## MnCuZn (I4mm)
r2SCAN results
density: 7.64 g/cm³
cohesive energy: 2.94 eV/atom
states at Fermi level: 0.39 per eV per atom

## PdTeS (P-1)
r2SCAN+rVV10 results
density: 6.34 g/cm³
cohesive energy: 3.59 eV/atom